First-principles data

formula  symmetry  system  functional  remark  ΔE_sub [eV]
TiMo3Se7Te  P1  sulfur-on-selenium substitution (SSe) (site 3 of 7), on 1 of 14 sublattice sites  PET-MAD-S 1.6 (machine-learned potential)  doubtful: it includes the strain energy of another functional's geometry  -0.29
In3AlN3P  P3m1  C substituting for N (next to 1 Al), 1 in 12  SevenNet-0 (machine-learned potential)  -  2.57
Ti3Ni  Pm-3n  Zn substituting for Ni, 1 in 8  rev-vdW-DF2  doubtful: it includes the strain energy of another functional's geometry  0.28
Pd13In3  Amm2  cadmium-on-indium substitution (CdIn) (next to 1 In and 11 Pd), on 1 of 6 sublattice sites  r2SCAN meta-GGA  -  0.73
4H-Ag  P63/mmc  Mg substituting for Ag (site 1 of 2), 1 in 48  HSE06 hybrid DFT  doubtful: it includes the strain energy of another functional's geometry  -0.56
InSb-IV  Cmcm  Cu substituting for In (site 2 of 2), 1 in 12  AM05  doubtful: it includes the strain energy of another functional's geometry  1.11
Nb4Mo3Cr  P4/mmm  Zr substituting for Nb (8-fold site), 1 in 16  SG4  doubtful: it includes the strain energy of another functional's geometry  0.50
Sr2Cu4ZnSi3  C222  arsenic-on-silicon substitution (AsSi) (4-fold site), on 1 of 9 sublattice sites  r2SCAN+SOC  doubtful: it includes the strain energy of another functional's geometry  -0.64
Ti2As  P31m  tantalum-on-titanium substitution (TaTi) (11-fold site), on 1 of 18 sublattice sites  r2SCAN+D3(BJ)+SOC  doubtful: it includes the strain energy of another functional's geometry  0.89
Zr3Ti3NbN7  Cm  O substituting for N (site 1 of 7), 1 in 21  DFT (PBEsol)  -  -1.67
Cd5HgTe6  P1  manganese-on-cadmium substitution (MnCd) (site 4 of 5), on 1 of 10 sublattice sites  MACE-MPA-0 (machine-learned potential)  -  0.65
phi-Mn3Al10  -  rhenium-on-manganese substitution (ReMn), on 1 of 6 sublattice sites  AM05  doubtful: it includes the strain energy of another functional's geometry  0.18
Sc3InO  R-3m  nitrogen-on-oxygen substitution (NO), on 1 of 7 sublattice sites  DFT (PBEsol)  -  1.65
CaIrO3-type magnesium metagermanate  -  phosphorus-on-magnesium substitution (PMg), on 1 of 6 sublattice sites  DFT (PBEsol)  -  5.05
CaYIr4  F-43m  lutetium-on-yttrium substitution (LuY), on 1 of 4 sublattice sites  HSE06 hybrid DFT  -  0.09
LaNiSb  P63/mmc  silicon-on-antimony substitution (SiSb), on 1 of 8 sublattice sites  r2SCAN meta-GGA  -  0.69
Pb2GeBr6  P-31m  Sn substituting for Pb, 1 in 6  rVV10  -  0.35
CaZnGe  P63/mmc  aluminum-on-zinc substitution (AlZn), on 1 of 8 sublattice sites  PET-OMat-S (machine-learned potential)  -  0.25
Nb2Ru2Au  P4/mbm  copper-on-gold substitution (CuAu), on 1 of 6 sublattice sites  HSE06 hybrid DFT  -  0.75
Pd13Al9  P-3m1  indium-on-aluminum substitution (InAl) (site 1 of 3), on 1 of 18 sublattice sites  PET-OMat-S (machine-learned potential)  -  0.85
chalcopyrite AgInS2  I-42d  Al substituting for In, 1 in 8  PET-OMat-S (machine-learned potential)  -  -1.23
KBrF6  R-3m  Cs substituting for K, 1 in 8  r2SCAN meta-GGA  -  -0.04
B2 YbZn  -  lithium-on-zinc substitution (LiZn), on 1 of 16 sublattice sites  DFT (PBEsol)  -  0.73
BGO  I-43d  palladium-on-germanium substitution (PdGe), on 1 of 6 sublattice sites  DFT (PBEsol)  -  6.36
aluminum nitride  -  silver-on-aluminum substitution (AgAl), on 1 of 36 sublattice sites  HSE06 hybrid DFT  doubtful: it includes the strain energy of another functional's geometry  8.83
MgZr6N  P-1  niobium-on-zirconium substitution (NbZr) (14-fold site), on 1 of 18 sublattice sites  HSE06 hybrid DFT  -  0.59
SrIrGaO6  P312  zinc-on-gallium substitution (ZnGa), on 1 of 6 sublattice sites  r2SCAN meta-GGA  -  2.45
SrCuSi3  I4mm  indium-on-silicon substitution (InSi) (5-fold site), on 1 of 27 sublattice sites  vdW-DF2  -  0.14
La2Ni3PtGe4  C222  aluminum-on-germanium substitution (AlGe) (site 1 of 3), on 1 of 12 sublattice sites  PET-OMAD-S (machine-learned potential)  -  0.17
Sr2SiS4  P21/m  selenium-on-sulfur substitution (SeS) (site 2 of 3), on 1 of 16 sublattice sites  r2SCAN meta-GGA  -  0.36
α-PbO2-type stannic oxide  Pbcn  cadmium-on-tin substitution (CdSn), on 1 of 8 sublattice sites  BLYP  doubtful: it includes the strain energy of another functional's geometry  4.21
Cu5Sn  F-43m  zinc-on-tin substitution (ZnSn), on 1 of 4 sublattice sites  LAK  doubtful: it includes the strain energy of another functional's geometry  -0.06